crystal, space group, system, functional, remark, result
monoclinic SrHfGeO5, #15, substitutional Nb impurity at the Hf site, the study of a defect in HSE06 (with r²SCAN's lattice and size correction), -, "defect's donor level by HSE06, below the conduction-band bottom 1.70 eV; defect's acceptor level by HSE06, above the valence-band top 5.30 eV; defect's deepest level by HSE06, from the nearer band edge 1.70 eV"
Bi12SnO20, I23, Fe on Sn's site, the study of a defect in HSE06 (with r²SCAN's lattice and size correction), -, "defect's donor level by HSE06, below the conduction-band bottom 2.78 eV; defect's acceptor level by HSE06, above the valence-band top 0.84 eV; defect's deepest level by HSE06, from the nearer band edge 0.84 eV"
R-Nb2O5, C2/m, interstitial O, the study of a defect in HSE06 (with r²SCAN's lattice and size correction), -, "defect's donor level by HSE06, below the conduction-band bottom 2.70 eV; defect's acceptor level by HSE06, above the valence-band top 2.12 eV; defect's deepest level by HSE06, from the nearer band edge 1.70 eV"
monoclinic Ag2HgGeTe2Se2, #5, Ga interstitial, a hydrogen-like model (on r²SCAN+rVV10's band mass), a hydrogen-like estimate, "defect's donor level by HSE06, below the conduction-band bottom 0.01 eV"
rhombohedral ZnAlSbTe, #160, substitutional Y impurity at the Zn site, the study of a defect in HSE06 (with r²SCAN+rVV10's lattice and size correction), -, "defect's donor level by HSE06, below the conduction-band bottom 0.31 eV; defect's acceptor level by HSE06, above the valence-band top 1.74 eV; defect's deepest level by HSE06, from the nearer band edge 0.31 eV"
BeZnSi2As4, I-4, Sb on Si's site, the study of a defect in HSE06 (with r²SCAN's lattice and size correction), -, "defect's donor level by HSE06, below the conduction-band bottom 0.42 eV; defect's acceptor level by HSE06, above the valence-band top 1.70 eV; defect's deepest level by HSE06, from the nearer band edge 0.42 eV"
rhombohedral Bi2Se3, #166, substitutional Cl impurity at the Se site, a hydrogen-like model (on r²SCAN+rVV10's band mass), a hydrogen-like estimate, "defect's donor level by HSE06, below the conduction-band bottom 0.00 eV; defect's deepest level by HSE06, from the nearer band edge 0.00 eV"
Bi3AsTe3, P21/m, Br on Te's site, a hydrogen-like model (on r²SCAN+rVV10's band mass), a hydrogen-like estimate, "defect's donor level by HSE06, below the conduction-band bottom 0.00 eV; defect's deepest level by HSE06, from the nearer band edge 0.00 eV"
I-phase Cu2MoS4, -, substitutional Zn impurity at the Mo site, the study of a defect in HSE06 (with r²SCAN+rVV10's lattice and size correction), -, "defect's donor level by HSE06, below the conduction-band bottom 1.72 eV; defect's acceptor level by HSE06, above the valence-band top 0.92 eV; defect's deepest level by HSE06, from the nearer band edge 0.92 eV"
cubic ordered In0.75Ga0.25Sb, #215, H interstitial, a hydrogen-like model (on r²SCAN+rVV10's band mass), a hydrogen-like estimate, "defect's donor level by HSE06, below the conduction-band bottom 0.00 eV; defect's deepest level by HSE06, from the nearer band edge 0.00 eV"
Lu3Ga5O12, Ia-3d, Nb on Lu's site, the study of a defect in HSE06 (with r²SCAN's lattice and size correction), -, "defect's donor level by HSE06, below the conduction-band bottom 1.48 eV; defect's deepest level by HSE06, from the nearer band edge 2.61 eV"
hexagonal SrAl2O4, #173, substitutional As impurity at the Al site, the study of a defect in HSE06 (with r²SCAN's lattice and size correction), -, "defect's donor level by HSE06, below the conduction-band bottom 2.83 eV; defect's deepest level by HSE06, from the nearer band edge 2.83 eV"